DFT results

Formula; Space group; Case; Method; Remark; Result
reaction Si2H6* → 2 SiH3* on Si-terminated tetragonal MoSi2(112) precovered with 1.8 C6H6 per nm²; -; simulation cell of 1.65 nm² in the surface plane; rev-vdW-DF2; -; "length of the breaking Si-Si bond at the TS 2.57 angstrom; magnitude of the imaginary frequency at the transition state in the rigid-slab approximation 242 cm^-1; Q_ads^TS (Bader, net) -0.20 e; ZPE correction to the forward barrier -0.03 eV"
GaSb (gallium antimonide); No. 216; Ga primary knock-on atom (PKA), 144-atom simulation box at 0 K, individual trajectory at recoil energy 7.57 eV, 4 bonded Sb neighbours, impulse along [0.27 -0.77 1] at 48° to the direction towards one of them, Ga atom 4.2 Å forward along the recoil axis and 1.1 Å off it; PBEsol on r²SCAN geometries; not checked against measurements; stored defect energy after relaxation 3.18 eV
MgO; Fm-3m; B on Mg's site, net spin 1 μB at charge 0 and 0 μB at charge -1; HISS; "a lower electronic state was found; such values missed their lab check"; "vertical defect-to-conduction-band transition energy, initial charge -1 3.90 eV; vertical luminescence energy for valence-band hole capture, initial defect charge -1 3.91 eV"
amorphous In-Ga oxide (In:Ga = 1:1); -; "Ga atom (bonded to 4 O; to 5 O without the defect; 2.26 Å from the defect) at an O vacancy with one H 2.4 Å away (charge -1; as H on metal; the missing O was bonded to 1 In and 2 Ga; the metals nearest to the vacant site are Ga at 1.3 Å, In at 1.9 Å, Ga at 2.2 Å, Ga at 3.6 Å and In at 3.6 Å)"; r²SCAN; "not checked against measurements; a learned potential made the glass; metals trap two of the electrons, and in HSE06 such forms are almost never as stable as charge +1; without the cell's charged background, about 0.2 eV higher per unit of positive charge; with the core hole its sign may differ"; "initial-state ΔBE(Ga 1s) vs. the Ga mean in the defect-free film 0.23 eV; initial-state chemical shift of the Ga 1s XPS binding energy from the same atom's defect-free value 0.20 eV"
bare Co(0001); -; "Cl atom (bonded to Ti, and to 2 Co of the surface; one of 2 alike) of intact adsorbed TiCl4, coverage 1.19 per nm²"; r²SCAN+rVV10; -; "d(Cl–Ti) 2.44 angstrom; Cl–Co bond length to the surface 2.45 angstrom; vertical distance above the highest heavy atom of the adsorbate-free surface 2.2 angstrom"
ordered Ga0.25Al0.75P; No. 215; C at the Ga position, ordered phase of the alloy, optimal growth conditions for incorporation, chemical potentials of 0 eV (C) and -1.05 eV (Ga) relative to their elemental references; r²SCAN with HSE06 band edges; not checked against measurements; "E_f(q = +1, E_F = E_VBM) 2.43 eV; E_f(q = 0, E_F = E_VBM) 4.05 eV; E_f(q = -1, E_F = E_VBM) 5.83 eV; defect formation energy E^f for a mid-gap Fermi level 3.58 eV"
amorphous In-Ga oxide (In:Ga = 1:2); -; O atom (bonded to 2 In and 1 Ga at 1.88 to 2.11 Å), defect-free, quenched sample 7; r²SCAN; "such values missed their lab check; a learned potential made the glass"; "C_Q (e²qQ/h) of ¹⁷O 3.94 MHz; quadrupolar asymmetry 0.70"
bond-breaking step NH3* → NH2* + hydrogen adatom on iridium (111) with a preadsorbed CH2CHCH2 density of 1.9 nm⁻²; -; simulation cell of 1.03 nm² in the surface plane; RPBE//rev-vdW-DF2; -; "forward activation barrier from the adsorbed reactant 1.24 eV; activation barrier for the back reaction starting from separately adsorbed products 0.87 eV; ΔE_TS relative to the clean surface (gas-phase reference for both) 0.20 eV"